compound, symmetry, system, theory, remark, result
AlCo6Fe5, -, "(001)-cut slab, about 12 Å thick ({110} on the underlying cubic axes), with Cu for the outermost Co", r2SCAN meta-GGA, -, work function 4.96 eV
hexagonal YGaO3, P63cm, "Cu substituting for Ga, 1 in 6", r²SCAN+rVV10, -, substitution energy 4.09 eV
Zn6MgSe5Te2, R3m, "neutral Se-site vacancy (V(Se)) (site 1 of 5), 42-atom cell", B1WC, -, calculated widest gap near the Fermi level 1.249 eV; calculated gap between filled and empty levels 1.249 eV
ordered Sn0.25Si0.25Ge0.5, P-4m2, "Ga substituting for Si (Ga(Si)) (site 1 of 2), 1 in 8", r2SCAN meta-GGA, -, substitution energy -0.02 eV
Al5W, P6_322, "Mo substituting for Al (Mo(Al)) (site 3 of 3), 1 in 30", HSE12s, -, density of states within about 0.4 eV of the Fermi level 0.225 states/eV per atom
In3AuCo, P3m1, "neutral Co-site vacancy (V(Co)), 30-atom cell, from the pure elements", r2SCAN meta-GGA, -, formation energy -0.28 eV
Cu5Ni (010), Amm2, 3.8 Å film, HSE06 hybrid DFT, doubtful: it includes the strain energy of another functional's geometry, surface energy 1.43 J/m2
NiPt2Ti3Si3, Imm2, -, LC-ωPBE, -, calculated widest gap near the Fermi level 5.394 eV; calculated gap between filled and empty levels 5.394 eV
Al3Mn8Hf, P3m1, "Zn substituting for Al (Zn(Al)) (next to 3 Al, 1 Hf and 12 Mn), 1 in 9", PET-OMat-S (machine-learned potential), -, substitution energy 0.88 eV
Ca2MgRuO6, C2/m, "Sr substituting for Mg, 1 in 4", DFT (PBEsol), -, density of states within about 0.4 eV of the Fermi level 0.374 states/eV per atom; spin polarisation near the Fermi level 61.99 %; net spin moment of the cell 7.962 μB; largest spin moment on one atom 1.057 μB
CuCo5 (11-20), P-6m2, 7.4 Å film, r2SCAN meta-GGA, -, work function 4.45 eV
BaAu3Bi3, P63/m, "(0001) surface, 4.8 Å film", DFT (PBEsol), -, surface energy 0.58 J/m2
ReO3 (rhenium trioxide), P6/mmm, "(10-10) facet, 6.2 Å film", DFT (PBEsol), -, density of states within about 0.2 eV of the Fermi level 0.321 states/eV per atom
LaAgZn2, Fm-3m, -, r²SCAN+SOC, -, volume 20.7 Å³/atom
ZnPt5, P4/mmm, "Ni substituting for Pt (Ni(Pt)) (site 2 of 3), 1 in 20", HSE06 hybrid DFT, -, density of states within about 0.4 eV of the Fermi level 0.773 states/eV per atom
Ga3Co4Hf2 (010), C2/m, 4.3 Å film, r2SCAN meta-GGA, doubtful, work function 4.17 eV
Ba4SrPbCa2Se6S2, P1, -, SCAN0, -, calculated band gap 3.60 eV
LaInAl, P31m, "Sn substituting for In, 1 in 9", r2SCAN meta-GGA, -, density of states within about 0.4 eV of the Fermi level 0.546 states/eV per atom
NiNb2Ge2 (100), C2/m, 17.1 Å film, PET-OMat-S (machine-learned potential), -, surface energy 1.63 J/m2
Au2Ti2C (10-11), R-3m, 10.5 Å film, HISS, doubtful: it includes the strain energy of another functional's geometry, surface energy 1.70 J/m2
Zr2NiCu, P21/m, "(010) surface, 8.3 Å film", BLYP, -, density of states within about 0.2 eV of the Fermi level 1.005 states/eV per atom
PtPd2Ni4, R3m, "(11-20) surface, 6.6 Å film", r2SCAN meta-GGA, -, net magnetic moment 0.67 μB/atom
ordered W0.5Mo0.5C (100), Imm2, 4.3 Å film, DFT (PBEsol), -, surface energy 4.01 J/m2
KClF2 (11-20), R-3m, 10.8 Å film, HSE06 hybrid DFT, -, calculated band gap 5.19 eV